DFT results

Compound & Case & Theory & Remark & Interfacial Hf–W contact density (Hf in the film, W in the electrode) [per nm²] & min. contact length (film Hf to electrode W) [Å] & ⟨d⟩ of Hf(film)–W(electrode) contacts [Å] \\
\hline
W/o-Hf₀.₅Zr₀.₅O₂/W stack in short circuit ((001)-oriented Pca2_1 film, (110)-oriented metal) & 8 cation planes thick, ordered alloy, bcc W strained to fit the film, abrupt single-domain model, polarization counted from cubic fluorite, with 1/2 O removed and 1/2 N added for each outermost cation at its top interface, polarized away from the top interface, at the interface that the polarization points toward & r²SCAN+rVV10 & not checked against measurements & 15.1 & 2.84 & 3.30 \\